Simulation summary

| crystal | case | theory | remark | result |
|---|---|---|---|---|
| gas-phase reaction InH2(iPr) → InH2 + iPr | - | CCSD(T)//PBE0-D3(BJ) | not checked against measurements | bond dissociation enthalpy, ΔH_298 232.6 kJ mol⁻¹ |
| gas-phase reaction SnF2Cl2 → SnF2Cl + Cl | - | CCSD(T)//PBE0-D3(BJ) | - | bond dissociation enthalpy, ΔH_298 349.6 kJ mol⁻¹ |
| the gas-phase reaction V(NtBu)Et3 → V(NtBu)Et2 + Et | - | PBE0-D3(BJ) | - | bond dissociation enthalpy, ΔH_298 204.2 kJ mol⁻¹; entropy of reaction, ΔS_rxn (T = 298 K, P = 1 bar) 178 J/(mol K) |
| gas-phase reaction CrO2(OH)2 → CrO2(OH) + OH | - | ωB97M(2)//PBE0-D3(BJ) | not checked against measurements | bond dissociation enthalpy, ΔH_298 380.6 kJ mol⁻¹ |
| gas-phase reaction Co(CO)2(NO)(NCMe) → Co(CO)2(NO) + MeCN | NCMe: acetonitrile | PBE0-D3(BJ) | this method missed its lab check | bond dissociation enthalpy, ΔH_298 93.8 kJ mol⁻¹; entropy of reaction, ΔS_rxn (T = 298 K, P = 1 bar) 146 J/(mol K) |
| gas-phase reaction SiMe3(iBu) → SiMe3 + iBu | - | ωB97M-V//PBE0-D3(BJ) | - | bond dissociation enthalpy, ΔH_298 378.2 kJ mol⁻¹; reaction Gibbs energy, Δ_rG, at T = 298 K and p = 1 bar 321 kJ mol⁻¹; reaction Gibbs energy, Δ_rG, at T = 500 K and p = 1 bar 281 kJ mol⁻¹; reaction Gibbs energy, Δ_rG, at T = 700 K and p = 1 bar 241 kJ mol⁻¹ |
| gas-phase reaction CuCp(NMe3) → CuCp + NMe3 | - | CCSD(T)//PBE0-D3(BJ) | - | bond dissociation enthalpy, ΔH_298 176.9 kJ mol⁻¹ |
| gas-phase reaction AsCl2(hmds) → AsCl2 + hmds | hmds: bis(trimethylsilyl)amido | ωB97M(2)//PBE0-D3(BJ) | not checked against measurements | bond dissociation enthalpy, ΔH_298 323.4 kJ mol⁻¹ |
| gas-phase reaction Sn(guan)2 → Sn(guan) + guan | guan: N,N'-diisopropyl-2-dimethylamidoguanidinato | r²SCAN-D4//PBE0-D3(BJ) | not checked against measurements | bond dissociation enthalpy, ΔH_298 271.7 kJ mol⁻¹ |
| gas-phase reaction Ta(NEt)(NEt2)3 → Ta(NEt)(NEt2)2 + NEt2 | - | PBE0-D3(BJ) | not checked against measurements | bond dissociation enthalpy, ΔH_298 368.6 kJ mol⁻¹; entropy of reaction, ΔS_rxn (T = 298 K, P = 1 bar) 215 J/(mol K) |
| gas-phase reaction CrF2 → CrF + F | - | ωB97M-V//PBE0-D3(BJ) | - | bond dissociation enthalpy, ΔH_298 497.2 kJ mol⁻¹; reaction Gibbs energy, Δ_rG, at T = 298 K and p = 1 bar 463 kJ mol⁻¹; reaction Gibbs energy, Δ_rG, at T = 500 K and p = 1 bar 440 kJ mol⁻¹; reaction Gibbs energy, Δ_rG, at T = 700 K and p = 1 bar 416 kJ mol⁻¹ |
| gas-phase reaction Hf(NH2)(NMe2)3 → Hf(NMe2)3 + NH2 | - | ωB97M-V//PBE0-D3(BJ) | not checked against measurements | bond dissociation enthalpy, ΔH_298 449.4 kJ mol⁻¹; reaction Gibbs energy, Δ_rG, at T = 298 K and p = 1 bar 407 kJ mol⁻¹; reaction Gibbs energy, Δ_rG, at T = 500 K and p = 1 bar 377 kJ mol⁻¹; reaction Gibbs energy, Δ_rG, at T = 700 K and p = 1 bar 348 kJ mol⁻¹ |